Calculations on neutral interstitial As in ordered InSb0.75As0.25 (P-43m) (32-atom cell) with DFT-PBE yield a largest displacement of a host atom of 1.353 Å.